## HfO2(-111) (monoclinic, hydroxylated, 2.3 terminal OH nm⁻² + 2.3 bridging OH nm⁻²), O atom (in Cl2HHfO; bonded to H and Hf, and to Hf of the surface) of the adsorbed product of the step O-HfCl3* + H2O → O-HfCl2(OH)* + HCl (earlier: HfCl4 binds at O-H and loses Cl as HCl), at a coverage of 0.76/nm²
PBEsol ΔSCF on r2SCAN+rVV10 geometries results
remark: its lab check passed, but had no case like this; the product may have lower forms
core-level O 1s binding energy (from the vacuum level of the adsorbate-free surface, calibrated to one measured line): 536.90 eV
core-level O 1s binding-energy shift (relative to the substrate's own line): 1.55 eV